With transition-state theory on r2SCAN+rVV10, we obtain for one HF molecule in densified a-SiO2 (at one cell's limiting aperture, a ring window of 10 Si and 10 O atoms, centered 2.1 Å from the closest atom of the undeformed glass, nearest contact H–O 1.61 Å) (remark: not checked against measurements; the glass is a bond-switching model; uncertain by an order of magnitude or more; a real film may be far more permeable) a log₁₀[P/(mol m⁻¹ s⁻¹ Pa⁻¹)] (that cell, dilute gas, 200 °C) of -18.4, a log₁₀[P/(mol m⁻¹ s⁻¹ Pa⁻¹)] (that cell, dilute gas, 400 °C) of -17.4 and a log₁₀[P/(mol m⁻¹ s⁻¹ Pa⁻¹)] (that cell, dilute gas, 900 °C) of -16.4.